Q: What does r2SCAN meta-GGA give for ZnO2 in Pa-3?
A: The net magnetization is 0.00 μB per atom.

Task: estimate the DFT (PBEsol) result for tetragonal Ti₄TaN₄ in I4/m.
Answer: ΔE_f -1.70 eV atom⁻¹

Q: What does r2SCAN meta-GGA give for monoclinic Ga₂Ge₂O₇ in P2₁/c?
A: The net magnetization is 0.00 μB per atom.

Q: What does a hydrogen-like model (on r2SCAN+rVV10's band mass) give for sodium replacing tin in alpha-SnS (remark: a hydrogen-like estimate)?
A: The E_A − E_VBM of the defect (HSE06) is 0.01 eV and the ionisation energy of the defect's deepest level with respect to the nearer band edge (HSE06) is 0.01 eV.